HfNCl (P4/nmm); r²SCAN+D4; crystallographic density Dx: 5.52 g/cm³
(0001) TlScSe2 surface (R-3m); r²SCAN+rVV10; specific surface energy: 0.34 J/m^2
ThNI (P4/nmm); rev-vdW-DF2; total magnetic moment per atom: 0.00 μB per atom
TlAlO2 (Ima2), (110) surface; DD-RSH-CAM, with the vacuum from r²SCAN; ionization energy (IE) calculated with the DD-RSH-CAM hybrid functional: 6.25 eV; electron affinity (EA) from the DD-RSH-CAM hybrid functional: 1.81 eV
Cs2CaH4 (I4/mmm); r²SCAN+rVV10; ΔHf: -0.48 eV/atom
PbSiTeO6 (P312); r²SCAN+rVV10; electron density-of-states effective mass: 0.52 m0; m*e along the lightest axis: 0.45 m0; electron effective mass in the heaviest direction: 0.76 m0; vertical energy gap from the conduction band edge to the next band up: 2.74 eV; valence-band DOS effective mass: 1.16 m0; effective hole mass mh* along the direction of smallest mass: 0.43 m0
(001) BaOs2AsP surface (P4/mmm); DFT (r2SCAN); specific surface energy: 0.59 J/m^2
PrPt3B (P4mm); DFT (r2SCAN); ΔHf: -0.95 eV/atom
PbNiMnO6 (P312); r²SCAN+U; total magnetic moment per atom: 0.00 μB per atom
Mg2OsH6 (P-3m1); DFT (r2SCAN); ΔHf: -0.28 eV/atom
NaCaLaCl6 (P3); DFT (r2SCAN); ΔHf: -2.60 eV/atom
Th2Ru2In (P4/mbm); DFT (PBE); crystallographic density Dx: 11.44 g/cm³; energy relative to the most stable decomposition products: 9 meV per atom; cohesion energy: 6.12 eV/atom; DOS at the Fermi level: 0.89 per eV per atom